DFT results

- Pd4Cu3Ga [I4/mmm], neutral C interstitial, 32-atom cell, from the pure elements: rev-vdW-DF2 (remark: doubtful: it includes the strain energy of another functional's geometry) energy of formation 3.3 eV
- PdMoTi2 [Fm-3m, #225], neutral Ti vacancy (V_{Ti}), 32-atom cell, from the pure elements: hybrid DFT (HSE06) (remark: doubtful: it includes the strain energy of another functional's geometry) energy of formation 3.9 eV
- La2AgZn3Ga4 [P-4m2], neutral Zn vacancy (5-fold site), 30-atom cell, from the pure elements: SOGGA (remark: doubtful: it includes the strain energy of another functional's geometry) energy of formation 1.5 eV
- ordered CaSn0.75Ge0.25N2 [R-3m, #166], neutral Ca self-interstitial (Ca_{i}), 32-atom cell, from the pure elements: DFT (PBEsol) energy of formation 5.3 eV
- RbK2SbBr6 [R3], neutral Rb vacancy, 40-atom cell, from the pure elements: DFT (r2SCAN) energy of formation 4.3 eV
- AgY2NaSe4 [P2/m, #10], neutral Ag vacancy (V_{Ag}), 32-atom cell, from the pure elements: DFT (r2SCAN) energy of formation 0.8 eV
- Zn5MgS3Se3 [Cm, #8], neutral S vacancy (V_{S}) (next to 4 Zn), 36-atom cell, from the pure elements: hybrid DFT (HSE06) energy of formation 4.0 eV
- NbTa2VC4 [R3m, #160], neutral vanadium vacancy (Vac_{V}), 32-atom cell, from the pure elements: r²SCAN+SOC (remark: doubtful: it includes the strain energy of another functional's geometry) energy of formation 4.5 eV
- ordered ZrBr1.5Cl1.5 [P-62m, #189], neutral Zr vacancy (V_{Zr}), 24-atom cell, from the pure elements: HSE06+D3(BJ) (remark: doubtful: it includes the strain energy of another functional's geometry) energy of formation 1.8 eV
- La2NTe [Cccm, #66], neutral Te vacancy (V_{Te}), 32-atom cell, from the pure elements: PET-OMAD-S (machine-learned potential) energy of formation 3.4 eV
- PtTi3Si4 [Pm, #6], neutral Pt vacancy (V_{Pt}), 32-atom cell, from the pure elements: DFT (PBEsol) energy of formation 1.6 eV
- Tl5Se2I [I4/mcm], neutral Se vacancy, 32-atom cell, from the pure elements: PET-MAD-S 1.6 (machine-learned potential) energy of formation 2.4 eV
- CaNi4AsP2 [P4/mmm], neutral P-on-As antisite, 32-atom cell, from the pure elements: DFT (PBEsol) energy of formation -0.8 eV
- ordered Si0.5Ge0.125Sn0.375 [Pmm2, #25], neutral Si-on-Sn antisite (Si_{Sn}) (next to 1 Ge, 2 Si and 1 Sn), 32-atom cell, from the pure elements: vdW-DF3-opt1 (remark: doubtful: it includes the strain energy of another functional's geometry) energy of formation -0.1 eV
- La2AlSi2 [P4/mbm], neutral La vacancy, 30-atom cell, from the pure elements: DFT (PBEsol) energy of formation 3.5 eV
- Ga3PtNb2 [P63/mmc, #194], neutral Pt vacancy (V_{Pt}), 36-atom cell, from the pure elements: PET-OMAD-S (machine-learned potential) energy of formation 1.9 eV
- AlTlLi2Se4 [I-4, #82], neutral Li vacancy (V_{Li}) (site 2 of 2), 32-atom cell, from the pure elements: SevenNet-l3i5 (machine-learned potential) energy of formation 2.6 eV
- TlRbC2O6 [R-3, #148], neutral H at an interstitial site (H_{i}), 30-atom cell, from the pure elements: r²SCAN+D4 energy of formation 0.1 eV
- ordered Hf0.75Zr0.25O2 [C2/m, #12], neutral Hf vacancy (V_{Hf}) (site 2 of 2), 36-atom cell, from the pure elements: r²SCAN+rVV10 (remark: doubtful: it includes the strain energy of another functional's geometry) energy of formation 18.7 eV
- ordered Hf0.5Ti0.5I3 [P-31m, #162], neutral Ar at an interstitial site (Ar_{i}), 24-atom cell, from the pure elements: r²SCAN+rVV10 (remark: doubtful: the cells may differ in a second way, such as a distortion that only some of them made, so their differences needn't come from the stated change) energy of formation 1.2 eV
- Al7As3Sb4 [R3m, #160], neutral Sb-on-As antisite (Sb_{As}) (site 2 of 3), 42-atom cell, from the pure elements: DFT (PBEsol) energy of formation 0.5 eV
- Nb3TiC2N2 [I4/mmm, #139], neutral Nb vacancy (V_{Nb}) (next to 4 C and 2 N), 32-atom cell, from the pure elements: r²SCAN+D3(BJ)-ATM+SOC energy of formation 3.5 eV
- Ni3Ta [Pm-3n, #223], neutral Ni vacancy (V_{Ni}), 32-atom cell, Ni-rich: hybrid DFT (HSE06) (remark: doubtful: it includes the strain energy of another functional's geometry) energy of formation 1.4 eV
- Al2CuNiPt2 [R3m, #160], neutral H at an interstitial site (H_{i}), 24-atom cell, from the pure elements: hybrid DFT (HSE06) (remark: doubtful: it includes the strain energy of another functional's geometry) energy of formation 0.1 eV
- SnAlMn4C2 [P-6m2, #187], neutral C vacancy (V_{C}), 32-atom cell, from the pure elements: DFT (PBEsol) (remark: not the ground state) energy of formation 1.5 eV
- Zn3FeHf4 [P4/mmm, #123], neutral Fe-on-Hf antisite (Fe_{Hf}) (8-fold site), 32-atom cell, from the pure elements: MACE-MPA-0 (machine-learned potential) energy of formation 1.1 eV
- tin ditelluride [P-3m1, #164], neutral Te vacancy (V_{Te}), 27-atom cell, Te-rich: MS0 (remark: doubtful: it includes the strain energy of another functional's geometry) energy of formation 0.3 eV
- BiZnTi6 [P-6m2, #187], neutral Ti vacancy (V_{Ti}) (site 2 of 2), 24-atom cell, from the pure elements: rSCAN (remark: doubtful: it includes the strain energy of another functional's geometry) energy of formation 1.4 eV
- Sn3Ge4Si5 [Pm, #6], neutral Si vacancy (V_{Si}) (site 4 of 5), 24-atom cell, from the pure elements: hybrid DFT (HSE06) (remark: doubtful: it includes the strain energy of another functional's geometry) energy of formation 2.1 eV
- Cu2Ag3La2 [C2/m, #12], neutral N at an interstitial site (N_{i}), 28-atom cell, from the pure elements: DFT (r2SCAN) energy of formation -1.3 eV
- Li2PbSnS2Se2 [C2], neutral H interstitial, 32-atom cell, from the pure elements: hybrid DFT (HSE06) (remark: doubtful: it includes the strain energy of another functional's geometry) energy of formation 1.6 eV
- ordered Sn0.1875Ge0.8125 [Cm, #8], neutral Sn vacancy (V_{Sn}) (site 2 of 3), 32-atom cell, Sn-rich: WC (remark: doubtful: it includes the strain energy of another functional's geometry) energy of formation 1.6 eV